According to hybrid DFT (HSE06), V₂Ca₃O₇ (I4/mmm) has a near-Fermi-level density of states (DOS, window half-width ≈ 0.4 eV) of 0.214 states/eV per atom. At the WC level, In₃Pt₂ (P3̄m1) shows a near-Fermi-level density of states (DOS, window half-width ≈ 0.2 eV) of 0.256 states/eV per atom. According to DFT-LDA, TaMn4Au (F-43m) has a near-Fermi-level density of states (DOS, window half-width ≈ 0.2 eV) of 1.509 states/eV per atom and a largest local spin magnetic moment μ_spin of 0.000 μB. At the SG4 level, Rb2AsSnH (P21/m) shows a ΔHf of -0.27 eV/atom. At the DFT-LDA level, ordered Sn₀.₅Ge₀.₅S (R3̄m) shows an average volume per atom of 21.2 Å3/atom. At the MS-B86bl level, FeUAs₂ (P4/nmm) (+2% strain applied along the [100] axis) shows a near-Fermi-level density of states (DOS, window half-width ≈ 0.2 eV) of 1.239 states/eV per atom, a spin polarization near the Fermi level of 36.39 % and a largest local spin magnetic moment μ_spin of 0.748 μB. According to optB86b-vdW, PtAg3 (Pm-3m) has a near-Fermi-level density of states (DOS, window half-width ≈ 0.2 eV) of 0.283 states/eV per atom and an average electron speed at the Fermi level of 8.506 10⁵ m/s. According to MACE-MPA-0 (machine-learned potential), In₂Au₅Cu (Pmm2) has a Voigt–Reuss–Hill shear modulus of 14.67 GPa, a VRH Young's modulus of 42.03 GPa, a Poisson's ratio (Hill) of 0.433, a speed of sound (longitudinal, polycrystalline) of 2.920 km s⁻¹, an aggregate shear-wave velocity VS of 1.006 km s⁻¹ and a ΘD (elastic) of 129.2 K. At the DFT-LDA level, AuFe₈ (Immm) (ferromagnetic order) shows a net magnetic moment μ of 2.22 μB/atom. At the DFT-LDA level, Hf4ZrSe8Te2 (P3m1) (remark: doubtful: it includes the strain energy of another functional's geometry) shows a ΔHf of -1.21 eV/atom. According to SevenNet-l3i5 (machine-learned potential), Be2CuAlTe4 (I-42m) has a lowest zone-center optical phonon frequency (negative if imaginary) of 68.00 cm⁻¹. At the DFT-LDA level, Al₃MnNi₂Y₃ (P6̄2m) (120° spiral magnetic order) (remark: doubtful) shows an energy difference ΔE with respect to the FM-initialised solution of -15.37 meV per Mn atom. At the SevenNet-l3i5 (machine-learned potential) level, ordered Mg₂Sn₀.₂₅Si₀.₇₅O₄ (Pm) shows a ΔHf of -2.62 eV/atom. According to PBEsol+DMFT, Mn₈V₃Ti (P4̄m2) has a largest lasting magnetic moment of any d shell in the paramagnetic regime of 0.461 μB, a largest equal-time local magnetic moment of any d shell of 2.029 μB and a mass enhancement m*/m of 1.478. According to HSEsol, AlAuSiO₄ (I4̄) has a computed E_gap of 2.28 eV. At the MACE-MPA-0 (machine-learned potential) level, ordered In₀.₈Ga₀.₂Sb₀.₄As₀.₆ (Cm) shows an average volume per atom of 30.9 Å3/atom.